Calculated properties

HSE06 run on Sc4AlInN6 [Cmmm] finished: average distance from Al to its 6 nearest neighbors = 2.184 Å